Computed values

Co native oxide surface model: wurtzite CoO(0001), 5.7 OH/nm², all bridging, reaction O-H* + HfCl4 → O-HfCl3* + HCl at a full inhibitor layer of (dimethylamino)trimethylsilane (bound by SiMe3(NMe2) + H* → SiC3H9* + C2H7N; 2.8 per nm²), less one molecule per cell,, simulation cell cross-section 1.40 nm² by r2SCAN+rVV10 (remark: not checked against measurements) => energy of the separated products relative to the separated reactants -1.73 eV
bare W(110), reaction Hf(OiPr)4 → Hf(OiPr)3* + OiPr* (Hf(OiPr)4 = tetraisopropoxohafnium) at a full inhibitor layer of aniline (bound by aniline → C6H6N* + ½ H2; 2.7 per nm²), less one molecule per cell,, 1.48 nm² cell, gas at 10 Pa by transition-state theory on rev-vdW-DF2//r2SCAN+rVV10 (remark: not checked against measurements; a lower path may exist; an unconfirmed saddle; the product can fall back, so it assumes a further step that takes 1 s; with estimated vibrations) => log10(r<sub>net</sub> / s⁻¹) per site at 150 °C, competing reactions neglected -7.2, log10(r<sub>net</sub> / s⁻¹) per site at 250 °C, competing reactions neglected -9.4, log10(r<sub>net</sub> / s⁻¹) per site at 350 °C, competing reactions neglected -10.9
bare Cu(111) slab, bis(2,4-dimethylpentadienyl)ruthenium adsorbed on a full inhibitor layer of butanethiol (bound by BuSH → C4H9S* + ½ H2; 6.1 per nm²), less one molecule per cell,, simulation cell cross-section 1.48 nm² by r2SCAN+rVV10 (remark: not checked against measurements) => energy change on adsorption of the intact molecule (negative if bound) -0.63 eV
α-cristobalite SiO<sub>2</sub>(101) with 4.9 Q³ silanols per nm², reaction O-[C3H9Si]* + HfCl4 → O-HfCl3* + [C3H9Si]Cl at a full inhibitor layer of (dimethylamino)trimethylsilane (bound by SiMe3(NMe2) + H* → SiC3H9* + C2H7N; 2.5 per nm²), less one molecule per cell,, simulation cell cross-section 1.63 nm² by HSE06-D3(BJ)//r2SCAN+rVV10 (remark: not checked against measurements) => transition-state energy relative to the separated reactants 1.00 eV, reaction barrier from the adsorbed state 2.23 eV, energy of the adsorbed products relative to the separated reactants -0.88 eV, energy of the separated products relative to the separated reactants -0.17 eV